Calculations on cubic perovskite lead(II) titanate (initial space group: Pm-3m) with LDA (VWN) (remark: doubtful: it includes the strain energy of another functional's geometry) yield an E − E(I4/m) of -15.35 meV per atom.

With DFT-PBEsol, we obtain for rutile vanadium(IV) oxide (remark: doubtful: it includes the strain energy of another functional's geometry) an E − E(I4/m) of -57.41 meV per atom.

Calculations on niobium(V) chloride (space group Cmcm, #63) with DFT-PBE (remark: doubtful: it includes the strain energy of another functional's geometry) yield an E − E(I4/m) of 349.7 meV per atom.

Calculations on CdO6Sr2W (space group Pmmn, #59) with DFT (LDA) (remark: doubtful: it includes the strain energy of another functional's geometry) yield an E − E(I4/m) of 63.11 meV per atom.

Calculations on stannic sulfide (space group P6_3/mmc, #194) with r²SCAN+D3(BJ) (remark: doubtful: it includes the strain energy of another functional's geometry) yield an E − E(I4/m) of 213.0 meV per atom.

With DFT (LDA), we obtain for O1-nickel(IV) oxide an E − E(I4/m) of -23.61 meV per atom.